GGA-PBE run on AlIn3Mg2S8 (No. 166) finished: average high-frequency dielectric constant = 6.131
PBE+U run on Al10CuLiO16 (No. 10) (remark: doubtful) finished: hole effective mass m_h* harmonically averaged over directions = 2.820 mₑ
PBE+D3(BJ) run on TaVW2O11 (R3m) finished: enthalpy of formation = -2.25 eV atom⁻¹
r²SCAN run on AlIn2O6Sc (No. 146) (remark: doubtful: it includes the strain energy of another functional's geometry) finished: energy of mixing ΔE_mix (reference states: ScAl3O6 and ScIn3O6, both in space group R3) = 20.72 meV atom⁻¹
rVV10 run on As2PbSe2Te2 (No. 166), 2D form, 1 layer thick finished: calculated E_gap = 0.59 eV
r2SCAN+D3(BJ) run on AuCuHgI4 (No. 16) finished: calculated E_gap = 0.68 eV
HSE run on HgZnSeTe (R3m), (11-20) surface, 6.5 Å film finished: calculated min. direct gap = 1.804 eV
SevenNet-0 (machine-learned potential) run on Ba2SrTi3O9 (P4mm), neutral O vacancy (site 4 of 6), 30-atom cell, from the pure elements finished: energy of formation = 4.90 eV